Computed values

GGA-PBEsol gives the (001) face of LaGa<sub>3</sub> intermetallic in C2/m (13.9 Å thick) a N(E) within ~0.2 eV of E<sub>F</sub> of 0.383 states/eV per atom. r²SCAN+rVV10 predicts that a sheet of PtSn2V2Se10 in Cm (1 layer) (remark: not the ground state) has a N(E) within ~0.2 eV of E<sub>F</sub> of 0.327 states/eV per atom, a spin polarization P close to the Fermi level of 51.20 % and a largest atomic spin magnetic moment of 1.621 Bohr magnetons. LDA predicts that a film with its surfaces parallel to the (001) planes of Ni<sub>5</sub>GeAs<sub>2</sub> (thickness t ≈ 11 Å (ordered-cell indices), Bi substitution at the outermost As sites) has a N(E) within ~0.2 eV of E<sub>F</sub> of 0.595 states/eV per atom. GGA-PBEsol predicts that the (100) face of Pt6IrFe in I4/mmm (9.6 Å thick film) has a N(E) within ~0.2 eV of E<sub>F</sub> of 1.125 states/eV per atom, a spin polarization P close to the Fermi level of 11.47 % and a largest atomic spin magnetic moment of 3.286 Bohr magnetons. r²SCAN+SOC gives the (10-10) surface of Pd6Sb2P in P-62m (12.0 Å film) a N(E) within ~0.2 eV of E<sub>F</sub> of 0.439 states/eV per atom. GGA-PBEsol gives the (101) face of V<sub>2</sub>RhPd<sub>2</sub> intermetallic in I4/mmm (8.0 Å thick) a N(E) within ~0.2 eV of E<sub>F</sub> of 0.944 states/eV per atom, a spin polarization P close to the Fermi level of 3.77 % and a largest atomic spin magnetic moment of 0.820 Bohr magnetons. r²SCAN gives a film with its surfaces parallel to the (001) planes of Pt<sub>3</sub>AgCu<sub>8</sub> intermetallic (t<sub>film</sub> ≈ 13 Å, surface ∥ parent {111}_cubic, outermost Cu → Ir) (remark: doubtful: the cells may differ in a second way, such as a distortion that only some of them made, so their differences needn't come from the stated change) a N(E) within ~0.2 eV of E<sub>F</sub> of 0.640 states/eV per atom. MS-PBEl predicts that MgRhIn<sub>2</sub> intermetallic in Cmcm has a N(E) within ~0.2 eV of E<sub>F</sub> of 0.350 states/eV per atom. GGA-PBEsol predicts that the (110) face of PdNi<sub>4</sub> intermetallic in I4/m (4.0 Å thick) has a N(E) within ~0.2 eV of E<sub>F</sub> of 1.967 states/eV per atom, a spin polarization P close to the Fermi level of -79.66 % and a largest atomic spin magnetic moment of 0.867 Bohr magnetons. HSE03 predicts that LaCo<sub>2</sub>Ga<sub>5</sub> intermetallic in Immm has a N(E) within ~0.2 eV of E<sub>F</sub> of 0.419 states/eV per atom. r²SCAN gives the (110) face of tetrataenite (FeNi) (8.7 Å thick) a N(E) within ~0.2 eV of E<sub>F</sub> of 0.750 states/eV per atom, a spin polarization P close to the Fermi level of -61.19 % and a largest atomic spin magnetic moment of 3.141 Bohr magnetons. LDA predicts that a sheet of MnSnSe4 in P2/m (2 layers) has a N(E) within ~0.2 eV of E<sub>F</sub> of 0.364 states/eV per atom, a spin polarization P close to the Fermi level of 0.14 % and a largest atomic spin magnetic moment of 2.883 Bohr magnetons. GGA-PBEsol predicts that the (010) Y<sub>6</sub>SbTe<sub>3</sub>S<sub>2</sub> surface in C2/m (12.3 Å thick) has a N(E) within ~0.2 eV of E<sub>F</sub> of 0.518 states/eV per atom. HSE predicts that the (100) face of Hf<sub>2</sub>TaSi<sub>2</sub> (hafnium tantalum silicide) in P4/mbm (6.8 Å thick) has a N(E) within ~0.2 eV of E<sub>F</sub> of 0.540 states/eV per atom. r²SCAN+SOC predicts that the (110) face of TaAuAg intermetallic in P4/nmm (8.1 Å thick) has a N(E) within ~0.2 eV of E<sub>F</sub> of 0.650 states/eV per atom. HSE predicts that the (100) face of EuGa<sub>2</sub>Al<sub>2</sub> intermetallic in I4/mmm (6.3 Å thick) has a N(E) within ~0.2 eV of E<sub>F</sub> of 0.363 states/eV per atom and a largest atomic spin magnetic moment of 7.017 Bohr magnetons. v2-sregTM gives the (101) face of Cr<sub>2</sub>Fe<sub>5</sub> intermetallic in I4/mmm (8.4 Å thick) (remark: doubtful) a N(E) within ~0.2 eV of E<sub>F</sub> of 0.929 states/eV per atom, a spin polarization P close to the Fermi level of -12.47 % and a largest atomic spin magnetic moment of 3.224 Bohr magnetons. GGA-PBEsol gives the (110) surface of ScNi2Al in Fm-3m (6.3 Å film) (remark: doubtful) a N(E) within ~0.2 eV of E<sub>F</sub> of 0.686 states/eV per atom. LDA predicts that the (100) face of HfNiGe<sub>2</sub> (hafnium nickel germanide) in Pmn2<sub>1</sub> (3.9 Å thick) has a N(E) within ~0.2 eV of E<sub>F</sub> of 0.484 states/eV per atom. HISS predicts that IrPt8 in I4/mmm has a N(E) within ~0.2 eV of E<sub>F</sub> of 1.177 states/eV per atom. LDA gives Sc<sub>3</sub>S<sub>2</sub> (scandium sulfide) in R-3c a N(E) within ~0.2 eV of E<sub>F</sub> of 0.821 states/eV per atom. BLYP gives a film with its surfaces parallel to the (11-20) planes of Mg<sub>2</sub>YAs<sub>2</sub> (magnesium yttrium arsenide) (~11 Å thick, indexed on the ordered crystal's axes) a N(E) within ~0.2 eV of E<sub>F</sub> of 0.433 states/eV per atom. HSE gives the (100) Ca<sub>2</sub>Sc<sub>2</sub>Sb<sub>2</sub>P surface in I4/mmm (12.1 Å thick) a N(E) within ~0.2 eV of E<sub>F</sub> of 0.368 states/eV per atom. r²SCAN+rVV10 predicts that the (100) face of BaNi<sub>3</sub>P<sub>2</sub> (barium nickel phosphide) in C2/m (13.2 Å thick) has a N(E) within ~0.2 eV of E<sub>F</sub> of 0.679 states/eV per atom. r²SCAN predicts that the (11-20) surface of Sr2AuAl in R3m (9.0 Å film) has a N(E) within ~0.2 eV of E<sub>F</sub> of 0.870 states/eV per atom. r²SCAN gives Cu<sub>5</sub>GaAl<sub>2</sub> intermetallic in I4/mmm a N(E) within ~0.2 eV of E<sub>F</sub> of 0.206 states/eV per atom. rVV10 predicts that a two-dimensional (2D) nanosheet of RuI<sub>3</sub> (ruthenium iodide) in R-3 (1L) has a N(E) within ~0.2 eV of E<sub>F</sub> of 1.545 states/eV per atom. HSEsol gives the (11-20) face of Ru<sub>2</sub>Co<sub>3</sub>Ni intermetallic in P3m1 (3.9 Å thick) (remark: doubtful: the cells may be in different spin or electronic states, so their differences needn't come from the stated change) a N(E) within ~0.2 eV of E<sub>F</sub> of 0.292 states/eV per atom and a spin polarization P close to the Fermi level of 8.66 %. GGA-PBEsol gives the (100) face of MnAuZn<sub>2</sub> intermetallic in I-4m2 (6.0 Å thick) a N(E) within ~0.2 eV of E<sub>F</sub> of 0.562 states/eV per atom and a largest atomic spin magnetic moment of 3.854 Bohr magnetons. GGA-PBEsol gives the (10-10) face of SrAu<sub>2</sub>Cu intermetallic in R-3m (6.4 Å thick) (remark: doubtful) a N(E) within ~0.2 eV of E<sub>F</sub> of 0.398 states/eV per atom. r²SCAN predicts that the (100) ordered Hf<sub>0.5</sub>Ti<sub>0.5</sub>Ni surface in P2<sub>1</sub>/m (9.5 Å thick) has a N(E) within ~0.2 eV of E<sub>F</sub> of 0.672 states/eV per atom. LDA gives the (11-20) face of YAu<sub>2</sub>In intermetallic in P6<sub>3</sub>/mmc (9.4 Å thick) a N(E) within ~0.2 eV of E<sub>F</sub> of 0.650 states/eV per atom.